* alpha-cristobalite SiO$_{2}$ (101) surface carrying 4.9 × 10¹⁴ single silanols/cm², band of the Hf-O stretch of OH bonded to Hf (one mode per cell) at the reacting site after the step O-Hf(NEtMe)(OH)2* + H2O → O-Hf(OH)3* + HNEtMe (earlier: Hf(NEtMe)4 binds at O-H and loses NEtMe as HNEtMe, then H2O replaces the grafted group's NEtMe with OH, releasing HNEtMe (twice)), 1.6 nm² cell: rev-vdW-DF2 (remark: not checked against measurements; the product may have lower forms) infrared intensity (per cell, field normal to the surface) 88 km/mol
* Sc-doped, O-deficient tetragonal Hf$_{0.5}$Zr$_{0.5}$O$_{2}$ (P42/nmc) with Sc on 12.5% of cation sites and compensating vacancies on 3.12% of O sites, clamped to the polar phase's (111) plane at -2% biaxial strain, in its own lowest orientation, one quasi-random Hf14Zr14Sc4O62 cell: PBEsol (remark: the same calculation in r2SCAN+rVV10 missed its lab check; the polar phase is strongly distorted) energy relative to the polar Pca21 film -6.1 meV per formula unit
* clean ($\bar{1}$11) face of HfO$_{2}$ in the monoclinic phase, surface O atom (bonded to 3 Hf, and to Ta of the adsorbate; 0.3 Å below the adsorbate-free surface's top heavy atom) beside the adsorbed product of the step Ta(NMe2)5 → Ta(NMe2)4* + NMe2*, coverage 0.76 per nm²: r²SCAN+rVV10 (remark: the product may have lower forms) shortest bond length O-Hf 2.25 Å, longest bond length O-Hf 2.40 Å, bond length O-Ta (to the adsorbate) 2.17 Å
* GaN (P63mc) at a doping level of 2.7×10²¹ cm⁻³ (6.25% substitution of Ga by Hg), periodic array of neutral dopants, at the undoped r2SCAN lattice, no spin-orbit coupling: HSE06 on r²SCAN geometries (remark: not checked against measurements) calculated band gap of the undoped host 3.199 eV
* β-ZrF$_{4}$(100) with one added ZrF$_{4}$ unit, reaction Zr(dmae)2* + F* + Hdmae(g) → Zr(dmae)3* + HF(g) (dmae = 2-dimethylaminoethoxide) at the added Zr atom (originally bonded to 6 F), 1.54 nm² cell: HSE06-D3(BJ)//r²SCAN+rVV10 (remark: not checked against measurements) reaction energy of the ligand's uptake -0.09 eV
* diamond cubic Si (space group No. 227), substitutional S atom complexed with a substitutional Te atom, net spin 1 μB at charge +1 and 0 μB at charge 0: HSE06 (remark: depends on the cell's size; such values missed their lab check) emission width at 0 K (electron capture at charge +1) 0.03 eV, emission width at 0 K (hole capture at charge 0) 0.04 eV
* gaseous CHClI, name: chloroiodomethyl radical: binary-encounter-Bethe (BEB) theory on G0W0 levels//ωB97X-D3(BJ) (remark: not checked against measurements) electron energy at the peak of the ionization cross section 62 eV
* antipolar o-Hf$_{0.5}$Zr$_{0.5}$O$_{2}$ (Pbca) containing 3.12% Al and 3.12% Sc on a cation basis plus compensating V_O on 1.56% of the O sublattice, stress-free, one quasi-random Hf15Zr15AlScO63 cell: HSE06 on r²SCAN+rVV10 geometries (remark: not checked against measurements) calculated band gap (counting any defect levels) 5.37 eV